| Compound | Space group | Method | Remark | Result |
|---|---|---|---|---|
| Pm-3m CsHgF3(110) on I-42d CuInS2(110) | - | r2SCAN+rVV10 with HSE06 band edges | - | valence band offset (CsHgF3 relative to CuInS2) -1.58 eV; conduction band offset (CsHgF3 relative to CuInS2) -0.435 eV |
| monolayer MoSe2 on Cu(100) | - | r2SCAN+rVV10 with HSE06 band edges | this method failed a lab check: a barrier's change between two contacts, against spectra | Schottky barrier height for electrons 0.667 eV; Schottky barrier height for holes 1.14 eV |
| cubic CsPbBr3(100)/cubic Ge(100) | - | r2SCAN+rVV10 with HSE06 band edges | - | valence band offset (CsPbBr3 relative to Ge) -0.572 eV; conduction band offset (CsPbBr3 relative to Ge) -0.221 eV |
| Ta(110) on LiF(001) | - | r2SCAN+rVV10 | this method failed a lab check: a work of adhesion's change between two substrates | ideal work of separation (W_sep) 0.310 J/m2; adhesion work (no more than twice the surface energy of the metal) 0.311 J/m2; wetting angle 153 degrees |
| cubic TaRuSb(110)/cubic RbMnF3(110), coincidence cell 2 | - | r2SCAN+rVV10 with HSE06 band edges | - | valence band offset (TaRuSb relative to RbMnF3) 2.80 eV; conduction band offset (TaRuSb relative to RbMnF3) -1.44 eV |
| monolayer ZnPS3 stacked on monolayer MgPSe3 | - | r2SCAN+rVV10 | - | interface binding energy 12.7 meV/Å^2; interlayer distance 3.54 Å; interfacial dipole -0.0163 eV |
| cubic GaP(100)/tetragonal HfO2(001) interface | - | r2SCAN+rVV10 | - | separation work 0.545 J/m2; minimum atom–atom distance between film and substrate 1.95 Å; interfacial dipole 0.483 eV |
| monoclinic La2SiO5(010)/tetragonal YPO4(100) | - | r2SCAN+rVV10 with HSE06 band edges | - | valence band offset (La2SiO5 relative to YPO4) 0.875 eV; conduction band offset (La2SiO5 relative to YPO4) -0.754 eV |
| I4/mmm In(101) on P63/mmc Lu(10-10) | - | r2SCAN+rVV10 | - | separation work 2.29 J/m2; minimum atom–atom distance between film and substrate 3.11 Å; CPD 0.322 eV |
| cubic RbCaF3(110)/monoclinic Cu2GeSe3(010) interface, coincidence cell 2 | - | r2SCAN+rVV10 | - | separation work 0.611 J/m2; minimum atom–atom distance between film and substrate 1.86 Å; interfacial dipole -0.991 eV |
| cubic Pd(100)/cubic Yb(100) interface | - | r2SCAN+rVV10 | - | separation work 3.78 J/m2; minimum atom–atom distance between film and substrate 2.78 Å |
| junction between Zn0.625Mg0.375S0.875Te0.125 and ZnSeTe (6.25% Te), strained to ZnSe0.9375Te0.0625 (001) | - | HSE06 + SOC | - | conduction band offset (ZnSe0.9375Te0.0625 relative to Zn0.625Mg0.375S0.875Te0.125) -0.227 eV; valence band offset (Zn0.625Mg0.375S0.875Te0.125 relative to ZnSe0.9375Te0.0625) -0.236 eV; theoretical bandgap of Zn0.625Mg0.375S0.875Te0.125 2.64 eV; theoretical bandgap of ZnSe0.9375Te0.0625 2.18 eV |
| Al6 Li1 Ti1 | Fm-3m, No. 225 | r2SCAN | - | atomic volume 16 Å³/atom |
| monoclinic La2SiO5(10-1)/orthorhombic Ag3AsS4(010) interface | - | r2SCAN+rVV10 | - | separation work 0.472 J/m2; minimum atom–atom distance between film and substrate 2.22 Å; interfacial dipole -0.593 eV |
| cubic Na(110)/tetragonal Nb4O5(100) interface | - | r2SCAN+rVV10 | - | separation work 1.27 J/m2; minimum atom–atom distance between film and substrate 2.22 Å; CPD -1.24 eV |
| Ga3 Zr2(120) | Fdd2, No. 43 | r2SCAN | - | surface energy σ 1.6 J/m2 |
| Sr3Fe/a-Al2O3 stack | - | r2SCAN | a learned potential made the glass; this method failed a lab check: effective work function on HfO₂ | gate electrode EWF 3.38 eV |
| Fm-3m YSe(100) on Fm-3m Li2Se(110) | - | r2SCAN+rVV10 | this method failed a lab check: work of separation | separation work 0.812 J/m2 |
| cubic RuAl(110)/rhombohedral CuInO2(01-12) interface | - | r2SCAN+rVV10 with HSE06 band edges | this method failed a lab check: a barrier's change between two metals on one substrate | Schottky barrier height for electrons 0.148 eV; Schottky barrier height for holes 1.54 eV |
| Ge/GaAs0.75P0.125Sb0.125 on GaAs(110) | - | HSE06 + SOC | - | valence band offset (Ge relative to GaAs0.75P0.125Sb0.125) 0.429 eV; theoretical bandgap of Ge 0.711 eV; theoretical bandgap of GaAs0.75P0.125Sb0.125 1.19 eV |
| orthorhombic Ge2ON2(110)/cubic BeTe(110) interface | - | r2SCAN+rVV10 | - | separation work 0.910 J/m2; minimum atom–atom distance between film and substrate 1.57 Å; interfacial dipole 0.505 eV |
| monolayer PtS2 stacked on monolayer MoTe2 | - | r2SCAN+rVV10 with HSE06 band edges | - | conduction band offset (PtS2 relative to MoTe2) -0.412 eV |
| cubic CsCl(100)/cubic Si(100) | - | r2SCAN+rVV10 with HSE06 band edges | - | valence band offset (CsCl relative to Si) -3.88 eV; conduction band offset (CsCl relative to Si) 1.60 eV |
| I4/mmm Ca4Bi2O(001) on I4/mmm Sr4As2O(001), fit 2 | - | r2SCAN+rVV10 with HSE06 band edges | - | valence band offset (Ca4Bi2O relative to Sr4As2O) 0.907 eV; conduction band offset (Ca4Bi2O relative to Sr4As2O) 0.0818 eV |